At the PBE+D3(BJ) level, a free-standing 2D crystal of GeSe$_2$ (biaxially strained in plane by +3.2%) shows a lowest optical phonon at the zone centre (negative if imaginary) of 89.96 cm⁻¹.

According to PET-OMat-S (machine-learned potential), TiTaCo6 (P4/mmm) has a lowest optical phonon at the zone centre (negative if imaginary) of 138.7 cm⁻¹.

According to optB88-vdW, 1T-CrTe2 (P-3m1) has a lowest optical phonon at the zone centre (negative if imaginary) of 104.7 cm⁻¹.

According to PBE, rhombohedral Hg$_3$ZnSSe$_3$ (R3m, #160) has a lowest optical phonon at the zone centre (negative if imaginary) of 18.94 cm⁻¹.

According to PBE, orthorhombic LiGaAsCl (I2$_1$2$_1$2$_1$, #24) has a lowest optical phonon at the zone centre (negative if imaginary) of 48.84 cm⁻¹.

At the PBE level, hexagonal-diamond Ge ((0001) plane strained biaxially by +1.5%, remaining dimensions unchanged) shows a lowest optical phonon at the zone centre (negative if imaginary) of 53.29 cm⁻¹.

At the MACE-MPA-0 (machine-learned potential) level, tetragonal KScHf$_2$O$_6$ (I$\bar{4}$2m, #121) shows a lowest optical phonon at the zone centre (negative if imaginary) of -220.4 cm⁻¹.

At the r²SCAN+D3(BJ) level, AlPS4 (I222) (+2.4% biaxial strain in the (001) plane) shows a lowest optical phonon at the zone centre (negative if imaginary) of 73.36 cm⁻¹.

At the PBE+D3(BJ) level, tetragonal Bi$_2$OSBr$_2$ (P$\bar{4}$m2, #115) shows a lowest optical phonon at the zone centre (negative if imaginary) of -82.03 cm⁻¹.

According to PBEsol, WC-type TaC (P$\bar{6}$m2, #187) has a lowest optical phonon at the zone centre (negative if imaginary) of 507.6 cm⁻¹.

At the GFN1-xTB (tight binding) level, rhombohedral Al$_5$PAs$_4$ (R3m, #160) shows a lowest optical phonon at the zone centre (negative if imaginary) of 39.22 cm⁻¹.

At the PBEsol level, trigonal RhNi$_2$ (P$\bar{3}$m1, #164) shows a lowest optical phonon at the zone centre (negative if imaginary) of 115.7 cm⁻¹.